PET-MAD-S 1.6 (machine-learned potential) gives trigonal dititanium carbide in R$\bar{3}$m a formation energy per atom of -0.8 eV atom⁻¹. DFT (LDA) predicts that selenium on the sulfur site (site 3 of 4) in MoReS$_{4}$ in P$\bar{1}$ (1 in 16) (remark: doubtful: the cells may differ in a second way, such as a distortion that only some of them made, so their differences needn't come from the stated change) has a DOS within ~0.4 eV of E$_{F}$ of 0.383 states/eV per atom. MACE-MPA-0 (machine-learned potential) gives the (11$\bar{2}$0) face of nickeline (nickel arsenide) (9.1 Å film) a surface energy of 0.9 J m-2. DFT-PBE gives Cd$_{3}$ZnSe$_{4}$ in Pmm2 an average volume per atom of 28 Å^3/atom.